| formula | space group | system | functional | average volume per atom [Å3/atom] |
|---|---|---|---|---|
| Sc2Hf2O7 | Fd-3m, cubic | - | r2SCAN | 12 |
| PbBiO2F | P2_1/m, monoclinic | +0.75% [001] uniaxial strain | SevenNet-l3i5 (machine-learned potential) | 19 |
| WPt3S8 | P-3m1 | - | SCAN+rVV10 | 19 |
| NiAu7 | Fm-3m | - | r2SCAN | 17 |